First-principles data

compound; symmetry; case; functional; result
H₄SeTe₃Tl₄; P1; -; r2SCAN+D3(BJ); highest zone-centre vibration of the computed cell 4328 cm⁻¹
AsCsZn; Cmcm; -; DFT-HSE06; highest zone-centre vibration of the computed cell 226.8 cm⁻¹
InO₃Sb; R3c; -; DFT-PBEsol; highest zone-centre vibration of the computed cell 654.0 cm⁻¹
GeSeTh; I4/mmm; -; MACE-MPA-0 (machine-learned potential); highest zone-centre vibration of the computed cell 169.4 cm⁻¹
CuGaSeS; I212121; -; DFT-HSE06; highest zone-centre vibration of the computed cell 340.6 cm⁻¹
Cl₃Cu₂IZn; Cm; -; DFT-r2SCAN; "highest zone-centre vibration of the computed cell 264.9 cm⁻¹; energy of mixing from Cu2ZnI4 and Cu2ZnCl4 in the P-42m structure 10.66 meV/atom"
AuLaO₂S; P2₁; -; SevenNet-l3i5+D3(BJ) (machine-learned potential); "highest zone-centre vibration of the computed cell 557.6 cm⁻¹; energy of mixing from LaAuO3 and LaAuS3 in the P21/m structure 195.1 meV/atom"
CaOSZn; P3m1; -; LC-ωPBE; highest zone-centre vibration of the computed cell 560.2 cm⁻¹
O₈PbSiSn₅; Imm2; -; DFT-PBEsol; highest zone-centre vibration of the computed cell 828.4 cm⁻¹
ZrTiPd2Si2; P-4m2; -; DFT-HSE06; highest zone-centre vibration of the computed cell 341.9 cm⁻¹
PS₂Sb₃Se₄; Cm; -; MACE-MPA-0+D3(BJ) (machine-learned potential); highest zone-centre vibration of the computed cell 365.4 cm⁻¹
BiNa₃Sb₂Te₆; C2/m; -; DFT-r2SCAN; "highest zone-centre vibration of the computed cell 157.9 cm⁻¹; energy of mixing from NaBiTe2 and NaSbTe2 in the R-3m structure 0.790 meV/atom"
GeO₄Si; Cc; -; DFT-r2SCAN; "highest zone-centre vibration of the computed cell 1119 cm⁻¹; energy of mixing from GeO2 and SiO2 in the Ama2 structure 11.21 meV/atom"
Br₃Cl₃Cs₂Pb₂; Cm; -; DFT-HSE06; "highest zone-centre vibration of the computed cell 183.7 cm⁻¹; energy of mixing from CsPbBr3 and CsPbCl3 in the Cmcm structure 3.024 meV/atom"
AlCsSe₂; Ama2; -; DFT-r2SCAN; highest zone-centre vibration of the computed cell 444.5 cm⁻¹
Mn₃S₂Te₂Zn; Pm; +3.6% shear strain between [001] and [010]; MACE-MPA-0 (machine-learned potential); highest zone-centre vibration of the computed cell 279.0 cm⁻¹
Cu₂KNaSe₂; P3̄m1; -; DFT-HSE06; highest zone-centre vibration of the computed cell 207.9 cm⁻¹
stannite Zn2CuInS4; I-42m; -; r2SCAN+D3(BJ)-ATM; highest zone-centre vibration of the computed cell 342.2 cm⁻¹
MgNiO2; Pmmm; -3% uniaxial strain along [001]; PET-OMat-S (machine-learned potential); "highest zone-centre vibration of the computed cell 562.5 cm⁻¹; energy relative to the unstrained cell 7.130 meV/atom; uniaxial stress, positive in tension -8.515 GPa"
MgY2; P4/mmm; -; PET-OMat-S (machine-learned potential); highest zone-centre vibration of the computed cell 215.3 cm⁻¹
AlGa₃O₆; R3̄; -; PBE0; highest zone-centre vibration of the computed cell 773.2 cm⁻¹
BaSrZrPdO6; F-43m; -; DFT-r2SCAN; highest zone-centre vibration of the computed cell 784.9 cm⁻¹
Zn4S3O; P-43m; -; DFT-r2SCAN; "highest zone-centre vibration of the computed cell 399.9 cm⁻¹; energy of mixing from ZnS and ZnO in the F-43m structure 76.98 meV/atom"
TaTiCo; Ima2; -; PET-OMAD-S (machine-learned potential); "highest zone-centre vibration of the computed cell 272.3 cm⁻¹; energy of mixing from Ta2Co and Ti2Co in the I4/mcm structure 16.91 meV/atom"